Simulation summary

HSE12s predicts that the (110) surface of Y8IrZn2 in C2/m (9.6 Å film) has a density of states within about 0.2 eV of the Fermi energy of 0.924 states/eV per atom.
HSE06 hybrid DFT predicts that NbMoN2 in P6_3/mmc has a density of states within about 0.2 eV of the Fermi energy of 0.188 states/eV per atom.
DFT-LDA predicts that Zr2GaN in R3m has a density of states within about 0.2 eV of the Fermi energy of 0.410 states/eV per atom and an average vF of 4.191 10⁵ m/s.
vdW-DF3-opt2 gives a BaCa(1 0 1) slab in P4/nmm (d_slab = 8.3 Å) a density of states within about 0.2 eV of the Fermi energy of 1.732 states/eV per atom.
DFT (PBEsol) gives the (100) surface of CaAu2GaGe in P4/nmm (4.3 Å film) (remark: doubtful) a density of states within about 0.2 eV of the Fermi energy of 0.331 states/eV per atom.
DFT-LDA gives a TaW2Mo2(10-11) slab in R-3m (d_slab = 11.2 Å) a density of states within about 0.2 eV of the Fermi energy of 0.805 states/eV per atom.
HSE06 hybrid DFT gives the (11-20) surface of BaPdAgZn in R3m (4.5 Å film) a density of states within about 0.2 eV of the Fermi energy of 0.394 states/eV per atom.
HSEsol predicts that the (110) surface of Mg4La2PtAg in Amm2 (3.9 Å film) has a density of states within about 0.2 eV of the Fermi energy of 0.704 states/eV per atom.